We ran r²SCAN on SiC (polytype 3C, space group F-43m, dopant Ga, C-site dopant occupancy 3.12%, concentration 1.5×10²¹ cm⁻³) (neutral dopants in a periodic supercell, lattice constants fixed at the undoped r2SCAN values, -43m site symmetry) (remark: not checked against measurements) and found that its avg. NN bond length at the Ga atom is 2.162 angstrom, its Ga offset from the regular lattice position is 0.00 angstrom, its magnetic moment per impurity atom is 0.99 Bohr magnetons and its average first-nearest-neighbor (1NN) distance at the host site prior to substitution is 1.887 angstrom.
When bulk SiGe (F-43m) in which 1.56% of the silicon sites are occupied by gallium (impurity density 3.7×10²⁰ cm⁻³) (ordered alloy, periodic dopants (q = 0, site sym. -43m), undoped r2SCAN cell) is calculated with r²SCAN (remark: not checked against measurements), the avg. NN bond length at the Ga atom is 2.415 angstrom, the Ga offset from the regular lattice position is 0.00 angstrom and the average first-nearest-neighbor (1NN) distance at the host site prior to substitution is 2.402 angstrom.
We ran r²SCAN on Ga-doped 4H-SiC (P6₃mc, 1.0×10²¹ cm⁻³, 2.08% of C sites substituted) (periodic array of neutral dopants, site beside 4 Si (hexagonal), at the undoped r2SCAN lattice, site symmetry 3m) (remark: not checked against measurements; another form is close in energy, and other methods may prefer it) and found that its avg. NN bond length at the Ga atom is 2.170 angstrom, its length of the shortest bond to gallium is 2.157 angstrom, its d_max(Ga–NN) is 2.174 angstrom, its Ga offset from the regular lattice position is 0.03 angstrom, its magnetic moment per impurity atom is 1 Bohr magnetons and its average first-nearest-neighbor (1NN) distance at the host site prior to substitution is 1.886 angstrom.
When ZnO:Ga (P63mc, [Ga] = 1.2×10²¹ cm⁻³, 2.78% of Zn sites) (neutral dopants in a periodic supercell, lattice constants fixed at the undoped r2SCAN values, 3m site symmetry) is calculated with r²SCAN (remark: not checked against measurements), the avg. NN bond length at the Ga atom is 1.877 angstrom, the length of the shortest bond to gallium is 1.876 angstrom, the d_max(Ga–NN) is 1.879 angstrom, the Ga offset from the regular lattice position is 0.00 angstrom and the average first-nearest-neighbor (1NN) distance at the host site prior to substitution is 1.973 angstrom.
We ran r²SCAN on SiC (polytype 3C, space group F-43m, dopant Ga, Si-site dopant occupancy 3.12%, concentration 1.5×10²¹ cm⁻³) (neutral dopants in a periodic supercell, lattice constants fixed at the undoped r2SCAN values, -43m site symmetry) (remark: not checked against measurements) and found that its avg. NN bond length at the Ga atom is 1.996 angstrom, its Ga offset from the regular lattice position is 0.00 angstrom and its average first-nearest-neighbor (1NN) distance at the host site prior to substitution is 1.887 angstrom.
When 3C-SiC (F-43m) at a substitutional Ga doping level of 7.6×10²⁰/cm³ (1.56% of C sites) (neutral dopants in a periodic supercell, lattice constants fixed at the undoped r2SCAN values, -43m site symmetry) is calculated with r²SCAN (remark: not checked against measurements), the avg. NN bond length at the Ga atom is 2.161 angstrom, the Ga offset from the regular lattice position is 0.00 angstrom, the magnetic moment per impurity atom is 1 Bohr magnetons and the average first-nearest-neighbor (1NN) distance at the host site prior to substitution is 1.887 angstrom.
When Si3Ge (P-4m2) with Ga on 4.17% of the Si sites (1.5×10²¹ cm⁻³) (ordered alloy, periodic array of neutral dopants, site beside 2 Si and 2 Ge, at the undoped r2SCAN lattice, site symmetry mm2) is calculated with r²SCAN (remark: not checked against measurements; another form is close in energy, and other methods may prefer it), the avg. NN bond length at the Ga atom is 2.404 angstrom, the length of the shortest bond to gallium is 2.389 angstrom, the d_max(Ga–NN) is 2.420 angstrom, the Ga offset from the regular lattice position is 0.02 angstrom, the average first-nearest-neighbor (1NN) distance at the host site prior to substitution is 2.379 angstrom and the direction-averaged linear strain of the lattice at zero stress is 0.134 %.